First-principles data

calcium aluminum indium oxide Ca2AlIn3O8 (Pm) by rMS-RPBEl (remark: doubtful: the cell and its end members may not have kept one structure) => energy of mixing from CaAl2O4 and CaIn2O4 in the P21/m structure 35.9 meV/atom